First-principles data

| Formula | Case | Theory | Remark | Minimum indium–carbon separation r_min [Å] | Bond-stretching force constant k between In and its nearest C neighbor [eV/Å²] | 2nd to 4th shortest In–C interatomic distance [Å] | In–C stretching force constant for the 2nd to 4th nearest C atoms [eV/Å²] |
|---|---|---|---|---|---|---|---|
| cubic diamond (C) | In on a lattice site, charge state +1, 2 unpaired electrons | HSE | rough, as its spin state depends on the k-points | 1.86 | 33.5 | 1.91 | 23.8 |